Computed values

Compound  Symmetry  System  Theory  Remark  Result
ZrSi2  Cmcm  interstitial S, S takes a site of Si and pushes that atom out, under 1 bar of S2, if no compound forms  r2SCAN  not checked against measurements  log10 of the equilibrium concentration of dissolved S in atoms per host atom at 100 °C -39.6; log10 of the equilibrium concentration of dissolved S in atoms per host atom at 400 °C -23.9; log10 of the equilibrium concentration of dissolved S in atoms per host atom at 800 °C -16.6
W  Pm-3n  interstitial S, under 1 bar each of H2S and H2, if no compound forms  PBEsol on rescaled r2SCAN geometries  not checked against measurements  log10 of the equilibrium concentration of dissolved S in atoms per host atom at 100 °C -53.4; log10 of the equilibrium concentration of dissolved S in atoms per host atom at 400 °C -31.0; log10 of the equilibrium concentration of dissolved S in atoms per host atom at 800 °C -20.5
ScAl  Pm-3m  interstitial S, under 1 bar of S2, if no compound forms  PBEsol on rescaled r2SCAN geometries  not checked against measurements; beyond the dilute limit, so only a formal value  log10 of the equilibrium concentration of dissolved S in atoms per host atom at 100 °C 10.9; log10 of the equilibrium concentration of dissolved S in atoms per host atom at 400 °C 3.8; log10 of the equilibrium concentration of dissolved S in atoms per host atom at 800 °C 0.6
platinum dialuminide  Fm-3m, cubic  S interstitial ($\mathrm{S_{i}}$), kick-out configuration with S on the Pt site, in equilibrium with 1 bar S$_2$, provided no compound precipitates  r2SCAN  not checked against measurements; the lowest interstitial has a host atom off its site, which may take a high barrier to reach; in the undisturbed crystal it would dissolve less, bind to vacancies much more strongly and perhaps move faster; beyond the dilute limit, so only a formal value  log10 of the equilibrium concentration of dissolved S in atoms per host atom at 100 °C 6.2; log10 of the equilibrium concentration of dissolved S in atoms per host atom at 400 °C 1.7; log10 of the equilibrium concentration of dissolved S in atoms per host atom at 800 °C -0.4
Ni  Fm-3m  S trapped at a vacancy, ferromagnetic, vacancies in equilibrium, under 1 bar each of H2S and H2, if no compound forms  PBEsol on rescaled RPBE geometries  not checked against measurements; beyond the dilute limit, so only a formal value  log10 of the equilibrium concentration of dissolved S in atoms per host atom at 800 °C -1.5
ruthenium dioxide  P4$_2$/mnm, tetragonal  S interstitial ($\mathrm{S_{i}}$), H$_2$S/H$_2$ atmosphere at 1 bar per gas, in the absence of compound formation  r2SCAN+rVV10 on rescaled r2SCAN geometries  not checked against measurements; run without spin, though r2SCAN would give the crystal moments  log10 of the equilibrium concentration of dissolved S in atoms per host atom at 100 °C -51.5; log10 of the equilibrium concentration of dissolved S in atoms per host atom at 400 °C -30.0; log10 of the equilibrium concentration of dissolved S in atoms per host atom at 800 °C -20.0